## HAsOBr$_{2}$ (P$\bar{1}$)
HSE06 hybrid DFT results
calculated band gap: 4.3 eV

## KNaIrO4 (C2/c)
r2SCAN+rVV10 results
density: 5.19 g/cm³
cohesive energy: 4.27 eV/atom

## Ni$_{2}$TaTe$_{2}$ (Pnma)
DFT (PBE) results
density: 8.87 g/cm³
energy above competing phases: 93 meV/atom
cohesive energy: 4.78 eV/atom
states at Fermi level: 0.69 per eV per atom

## AuCu3-type YSn3 (Pm-3m)
r2SCAN meta-GGA results
shear modulus: 14 GPa
Young's modulus: 40 GPa